DFT results

Compound  Space group  Method  Directionally averaged lattice thermal conductivity κ_L at 300 K [W/(m K)]  Direction-averaged lattice contribution to the thermal conductivity at 300 K with every element isotopically pure [W/(m K)]
LiScAuIn  F4̄3m  DFT-r2SCAN  5.162  5.225